First-principles data

Calculations on Se substituting for S in RbTlS (P3m1) (1 in 9) with r²SCAN+D4 yield a ΔE_sub of 0.0 eV.
With OFR2, we obtain for Nb substituting for Ti in Ti2V3Fe (R-3m) (25% Nb) an average DOS within approximately ±0.4 eV of the Fermi level of 0.834 states/eV per atom.
Calculations on Ca3 Mg4 (I4/mmm) with DFT (PBEsol) yield a softest optical mode frequency at q = 0 (negative if unstable) of 79.98 cm-1.
With HSE06 hybrid DFT, we obtain for a neutral vacancy on the hafnium sublattice (site 2 of 2) in Hf2 In1 N1 (R3m) (28-atom cell, from the pure elements) (remark: doubtful: it includes the strain energy of another functional's geometry) an energy of formation of 2.6 eV.
Calculations on a neutral Al vacancy (site 2 of 5) in InAl7N8 (Cm) (32-atom cell) with revPBE0 (remark: doubtful) yield a calculated largest energy gap near the Fermi level of 2.107 eV.
Calculations on a neutral tin-on-platinum antisite in Pd8 Pt2 Sn1 (P1̄) (33-atom cell, from the pure elements) with optB88-vdW (remark: doubtful: it includes the strain energy of another functional's geometry) yield an energy of formation of -1.0 eV.
With r2SCAN meta-GGA, we obtain for Al1 As1 In1 P1 (I2₁2₁2₁) a calculated largest energy gap near the Fermi level of 1.734 eV and a calculated ε(lowest unoccupied) − ε(highest occupied) of 1.734 eV.
Calculations on the (101̄0) face of In2 Mg1 Sc3 (P3̄m1) (4.3 Å film) with r²SCAN+D3(BJ) yield an E_surf of 1.5 J m-2.